First-principles data

[Si(C₂H₅O₂)(OH)₃] in water, tetrahedral, singlet, ligand bound by 1 alcohol O, protonated at alcohol O; ligand, in any protonation state: ethylene glycol / B3LYP-D4/C-PCM with no outer waters / bond length from Si to the ligand's alcohol O: 1.633 Å / min. bond length (Si-OH): 1.630 Å / largest Si–O(hydroxido) bond distance: 1.640 Å